First-principles data

Crystal & System & Functional & Remark & Result \\
\hline
polar orthorhombic (Pca21) HfO2 with Ca on 6.25% of the cation sites and compensating vacancies on 3.12% of the O sites & (111) film at -2% biaxial strain, one quasi-random Hf30Ca2O62 cell & r2SCAN+rVV10 & - & volume per cation 32.73 Å³; mean displacement of the anions along the polar axis from the cubic fluorite positions 0.279 Å; average in-plane stress (positive = tensile, negative = compressive) -7.9 GPa \\
wurtzite AlN with Mg on 8.33% of the cation sites and Si on 8.33% of the cation sites & (0001) film at +1% biaxial strain, one quasi-random Al40Mg4Si4N48 cell & r2SCAN+rVV10 & - & volume per cation 21.15 Å³; c/a ratio 1.577; average internal structural parameter u 0.3845; average in-plane stress (positive = tensile, negative = compressive) 4.4 GPa \\
polar orthorhombic ZrO$_{2}$ containing Sn on 3.12% of cation sites and uncompensated V_O on 3.12% of O sites & all stresses relaxed to zero, one SQS model Zr$_{31}$SnO$_{62}$, homogeneous (not domain-wall) switching with polar and spacer layers swapped & r2SCAN+rVV10 & - & saddle-point volume per cation site 34.05 Å³; computed E$_{gap}$ (at the transition state) 1.95 eV \\
tetragonal (P42/nmc) phase of HfO$_{2}$ doped with Y on 6.25% of cation sites, with 1.56% of the O sites vacant for charge compensation & in-plane cell vectors of the polar phase's (111) plane scaled by -1% biaxial strain, own orientation of lowest energy, one special quasi-random Hf$_{30}$Y$_{2}$O$_{63}$ cell & r2SCAN+rVV10 & the tetragonal cell is distorted, and is tetragonal only on average & volume per cation 33.08 Å³; average in-plane stress (positive = tensile, negative = compressive) -1.9 GPa \\
polar Pca2₁ orthorhombic HfO$_{2}$ & biaxial strain -1% in the (101) film plane, domain-wall-free polarization switching through the t-phase & r2SCAN+rVV10 & - & saddle-point volume per cation site 32.82 Å³; computed E$_{gap}$ (at the transition state) 5.32 eV \\
polar orthorhombic (Pca21) HfO2 with Al on 3.12% of the cation sites and F on 1.56% of the anion sites & stress-free, one quasi-random Hf31AlO63F cell & r2SCAN+rVV10 & - & volume per cation 33.03 Å³; mean displacement of the anions along the polar axis from the cubic fluorite positions 0.271 Å \\
Ta,N-codoped t-HfO$_{2}$ (P42/nmc) with 6.25% Ta on the cation sublattice and 3.12% N on the anion sublattice & no applied stress, one SQS realization with cell contents Hf$_{30}$Ta$_{2}$O$_{62}$N$_{2}$ & r2SCAN+rVV10 & the tetragonal cell is distorted, and is tetragonal only on average & volume per cation 33.30 Å³ \\
tetragonal (P42/nmc) phase of Hf$_{0.5}$Zr$_{0.5}$O$_{2}$ doped with Gd on 6.25% of cation sites, with 1.56% of the O sites vacant for charge compensation & no applied stress, one SQS realization with cell contents Hf$_{15}$Zr$_{15}$Gd$_{2}$O$_{63}$ & r2SCAN+rVV10 & - & volume per cation 33.61 Å³ \\
AlN (wurtzite), Er content 4.17% of cation sites & zero pressure, single Al$_{46}$Er$_{2}$N$_{48}$ SQS realization, lowest switching path found with all atoms free to move independently, 48 f.u. & r2SCAN+rVV10 & 4f levels left out & saddle-point volume per cation site 21.65 Å³; saddle-point c/a ratio 1.615; computed E$_{gap}$ (at the transition state) 4.15 eV \\
layered hexagonal AlN co-doped with 25 cat% Zn and 25 cat% Hf, held flat & no applied stress, one SQS realization with cell contents Al$_{24}$Zn$_{12}$Hf$_{12}$N$_{48}$ & r2SCAN+rVV10 & - & volume per cation 22.57 Å³; c/a ratio 1.273 \\
Mg-doped polar orthorhombic HfO$_{2}$ (Pca2₁) with Mg on 3.12% of cation sites and charge-compensating vacancies on 1.56% of O sites & (111)-oriented film at +1% biaxial strain, single Hf$_{31}$MgO$_{63}$ special quasirandom structure, lowest unconstrained polarization-switching path found for 32 formula units & r2SCAN+rVV10 & - & saddle-point volume per cation site 33.29 Å³; computed E$_{gap}$ (at the transition state) 4.30 eV \\
GaN (wurtzite), Y content 33.3% of cation sites & zero pressure, single Ga$_{32}$Y$_{16}$N$_{48}$ SQS realization, lowest switching path found with all atoms free to move independently, 48 f.u. & r2SCAN+rVV10 & - & saddle-point volume per cation site 27.02 Å³; saddle-point c/a ratio 1.604; computed E$_{gap}$ (at the transition state) 1.87 eV \\
layered hexagonal (held flat) AlN with La on 16.7% of the cation sites & clamped to the wurtzite phase's (0001) plane at +3% biaxial strain, one quasi-random Al40La8N48 cell & r2SCAN+rVV10 & - & volume per cation 23.08 Å³; c/a ratio 1.427; average in-plane stress (positive = tensile, negative = compressive) -7.9 GPa \\
polar orthorhombic (Pca21) ZrO2 with Ti on 6.25% of the cation sites & (001) film at +3% biaxial strain, one quasi-random Zr30Ti2O64 cell, lowest unconstrained path found for polarization reversal in 32 formula units & r2SCAN+rVV10 & - & saddle-point volume per cation site 35.20 Å³; computed E$_{gap}$ (at the transition state) 3.52 eV \\
wurtzite AlN with 8.33% Zn and 8.33% Si on the cation sublattice & film orientation (0001), biaxial strain +3%, one Al$_{40}$Zn$_{4}$Si$_{4}$N$_{48}$ SQS, switching path: uniform, via layered hexagonal & r2SCAN+rVV10 & - & saddle-point volume per cation site 18.97 Å³; saddle-point c/a ratio 1.345; computed E$_{gap}$ (at the transition state) 3.68 eV \\
Al- and Ta-codoped o-HfO$_{2}$ (Pca2₁), Al at 12.5% and Ta at 12.5% of the cation sublattice & zero stress, single Hf$_{24}$Al$_{4}$Ta$_{4}$O$_{64}$ SQS, homogeneous polarization switching via the tetragonal phase & r2SCAN+rVV10 & the tetragonal structure is no minimum here, so the path may pass by others & saddle-point volume per cation site 32.85 Å³; computed E$_{gap}$ (at the transition state) 4.34 eV \\